Calculated properties

AgGaSeS in I212121, orthorhombic was studied in PBE, where its magnetic moment equals 0.00 μ_B/atom.

Within r2SCAN, ScThTe2 in P63/mmc, hexagonal is found to have a computed E_gap of 0.00 eV.

Within r2SCAN, HgTa2O6 in R32 is found to have an average volume per atom of 13.1 A^3/atom.

BaCuMnS3 in Cmcm was studied in r2SCAN, where its max. atomic moment equals 4.01 μB, its magnetic polarization J equals 0.38 T, its Fermi-level spin polarization magnitude equals 97 % and its energy change from FM to the most stable non-FM ordering equals 15.1 meV per magnetic atom.